Au2 Pd1 (space group R-3m), (10-11) facet, 6.1 Å slab by hybrid DFT (HSE06) → WF 5.0 eV
Ag1 Au1 Hf1 (space group P4/mmm), (110) facet, 5.0 Å slab by DFT (PBEsol) → WF 4.5 eV
In2 Mg1 Sc3, thin film exposing the (110) face, thickness t ≈ 8 Å by DFT (PBEsol) → WF 4.0 eV
CaIr2SiGe (space group I4mm), (100) surface, 8.2 Å film by v2-sregTM → WF 4.3 eV
Mg3Rh2Cu (space group P4/mmm), (101) surface, 11.9 Å film by TASK → WF 3.1 eV
Al1 Ru4 Ta3 (space group P4/mmm), (110) facet, 8.6 Å slab by r2SCAN+SOC → WF 4.7 eV
Mo2 Si6 W1 (space group Fmmm), (001) facet, 6.8 Å slab by r2SCAN+SOC → WF 4.2 eV
Eu1 Ir1 Sn2 (space group Cmcm), (001) facet, 11.2 Å slab by HISS → WF 4.1 eV
IrNi2 (space group I4/mmm), (001) surface, 10.3 Å film by r2SCAN+rVV10 → WF 4.9 eV
Ag2 I6 Te1, bismuth incorporated on the tellurium sublattice (BiTe) in a sheet, 1 out of 4 by DFT (r2SCAN) → WF 6.1 eV
Al1 Ir2 Zn1, thin film exposing the (110) face, about 13 Å thick, with cobalt in place of the outermost iridium by DFT (r2SCAN) → WF 4.9 eV
Au1 Ge2 In3 Sr3 (space group P-62m), (10-10) facet, 13.0 Å slab by hybrid DFT (HSE06) → WF 2.8 eV
Fe7Si (space group I4/mmm), (100) surface, 7.9 Å film by DFT (PBEsol) → WF 5.0 eV
MgLaPt4Al2 (space group R-3m), (11-20) surface, 6.4 Å film by DFT (PBEsol) → WF 4.1 eV
Hf1 P2 Sc1 (space group R-3m), (10-10) facet, 6.4 Å slab by r2SCAN+SOC → WF 4.1 eV
Ag1 Cu3 Ru2 (space group Amm2), (110) facet, 4.4 Å slab by DFT-LDA → WF 5.0 eV
Mg5 Zr4, thin film exposing the (101) face, film thickness ca. 8 Å, Miller indices {103} referred to the underlying tetragonal lattice by HSE12s (remark: doubtful: this k-mesh is coarse for a metal) → WF 3.6 eV
Ag1 Mn2 Pd6 (space group C2/m), (001) facet, 7.8 Å slab by DFT (r2SCAN) (remark: not the ground state) → WF 4.7 eV
Al3 Nb1 Rh2, thin film exposing the (110) face, thickness t ≈ 8 Å (ordered-cell indices) by DFT (r2SCAN) → WF 4.5 eV
Ga1 In2 Sb3 (space group C2/m), (001) facet, 16.8 Å slab by hybrid DFT (HSE06) → WF 4.4 eV
N4 V1 W3 (space group Imm2), (100) facet, 5.7 Å slab by hybrid DFT (HSE06) → WF 4.7 eV
Ir1 Rh1 W2 (space group I4/mmm), (100) facet, 9.7 Å slab by DFT (PBEsol) → WF 4.7 eV
Ge1 Ru1 Si1 (space group P4/nmm), (100) facet, 10.2 Å slab by MS2 → WF 4.8 eV
Ca4 La1 Se5, thin film exposing the (001) face, slab thickness ca. 15 Å, Miller indices {100} in the underlying cubic lattice, Zn substitution at the outermost Ca positions by HSEsol+SOC (remark: doubtful) → WF 5.2 eV